Simulation summary

Calculations on Hf on Al's site next to Mg on Al's site in wurtzite AlN (P63mc) (charge +1, spin 1/2, about Cs symmetry, nucleus: N with 4 Al at 1.89 to 1.90 Å, 2.89 Å from the atom with the most spin) with HSE06 yield a principal ¹⁴N hyperfine value (smallest in size) of -0.87 MHz, a principal ¹⁴N hyperfine value (middle in size) of -0.90 MHz, a principal ¹⁴N hyperfine value (largest in size) of 9.56 MHz and a core-polarization part of the isotropic ¹⁴N hyperfine coupling of -3.37 MHz.